Calculated properties

| formula | method | remark | result |
|---|---|---|---|
| amorphous B44Si42Zr14 oxide | r²SCAN | a learned potential made the glass | ε(0) 5.27 |
| amorphous Co-Ni-Zr (35 at.% Ni and 11 at.% Zr, balance Co) | r²SCAN | a learned potential made the glass | density ρ 8.606 g/cm^3; mean coordination number ⟨r⟩ 12.3; average bond distance 2.563 Å; formation energy -0.0231 eV/atom |
| amorphous Ta57La43 oxide | r²SCAN with HSE06's shift | a learned potential made the glass | calculated Tauc gap 5.02 eV; RI at 633 nm 2.053 |
| amorphous aluminum lithium silicon oxide (Li/(Al+Li+Si) = 0.18, Si/(Al+Li+Si) = 0.12) | r²SCAN+rVV10 | a learned potential made the glass | density ρ 2.846 g/cm^3; E 118 GPa; average number of nearest neighbors per cation 4.27; average bond distance 1.809 Å; formation energy -3.09 eV/atom |
| amorphous Fe55B25Ta20 | r²SCAN | a learned potential made the glass | density ρ 10.14 g/cm^3; mean coordination number ⟨r⟩ 11.9; average bond distance 2.517 Å; formation energy -0.0305 eV/atom |
| amorphous ZrHfAlON (14.7 at.% Zr, 11.8 at.% Hf, 10.3 at.% Al, 52.4 at.% O and 10.7 at.% N) | r²SCAN with HSE06's shift | a learned potential made the glass | calculated Tauc gap 3.98 eV; RI at 633 nm 2.165 |
| amorphous Ge26Se57S17 | r²SCAN | a learned potential made the glass | ε(0) 7.64 |
| amorphous silicon sodium barium oxide (Na/(Si+Na+Ba) = 0.24, Ba/(Si+Na+Ba) = 0.17) | r²SCAN+rVV10 | a learned potential made the glass | density ρ 3.066 g/cm^3; E 53.7 GPa; average number of nearest neighbors per cation 4.79; average bond distance 2.116 Å; formation energy -2.93 eV/atom |
| amorphous boron silicon calcium oxide (Si/(B+Si+Ca) = 0.24, Ca/(B+Si+Ca) = 0.19) | r²SCAN with HSE06's shift | a learned potential made the glass | calculated Tauc gap 6.93 eV; RI at 633 nm 1.552 |
| amorphous silicon magnesium sodium phosphorus oxide (Mg/(Si+Mg+Na+P) = 0.22, Na/(Si+Mg+Na+P) = 0.12, P/(Si+Mg+Na+P) = 0.08) | r²SCAN | a learned potential made the glass | ε(0) 5.53 |
| amorphous silicon aluminum yttrium oxide (Al/(Si+Al+Y) = 0.37, Y/(Si+Al+Y) = 0.18) | r²SCAN | a learned potential made the glass | ε(0) 7.16 |
| amorphous hafnium aluminum oxide (Hf₀.₉₄Al₀.₀₆O₁.₉₇) | r²SCAN with HSE06's shift | a learned potential made the glass | calculated Tauc gap 5.55 eV; RI at 633 nm 2.076 |